Crystal	Symmetry	Case	Functional	Remark	Result
HCl* → Cl* + H* on Mo₃Si(110), Si termination, C precoverage 8.9 nm⁻²	-	1.35 nm² of surface per periodic cell	harmonic transition-state theory on optB88-vdW//rev-vdW-DF2	the same calculation in rev-vdW-DF2 missed its lab check on clean surfaces' barriers; the surface itself rearranges; may include a further rebuilding of the surface; any barrier to entering the layer is left out	log10 of the reactive uptake coefficient at 300 °C, excluding site blocking by the layer -0.9
gallium monoarsenide (GaAs)	-	tungsten at an interstitial site (Wᵢ), charge +2, spin 1, about C3v symmetry, nucleus: As with 4 Ga at 2.46 to 2.55 Å and 1 W at 2.85 Å, 2.85 Å from the atom with the most spin, mean of 3 alike	DD-PBE0 on HSE06 geometries	the isotropic part lacks core polarization	⁷⁵As isotropic hyperfine coupling constant a_iso -3.01 MHz; ⁷⁵As anisotropic hyperfine constant b (A∥ = a + 2b) 6.44 MHz
germanium (Ge)	Fd3̄m, #227	interstitial Pd at the perfect screw dislocation, Burgers vector 1/2⟨110⟩, line along ⟨110⟩, core structure: glide set, reconstructed with a double period, one defect per 16.1 Å of line	HSE06 on r²SCAN geometries	not checked against measurements; an electronic state is unsure	most stable charge state at the dislocation core with the Fermi level 48% of the way up the gap 0.00 e; most stable charge state in the bulk with the Fermi level 48% of the way up the gap 0.00 e
substitutional gold on an iridium site in a-Ir₄₅Ta₅₅	-	mean across local environments, one per site	DFT (r2SCAN)	not checked against measurements; a learned potential made the glass; only 2 sites gave a value	substitutional formation energy referenced to bulk Au and bulk Ir 1.25 eV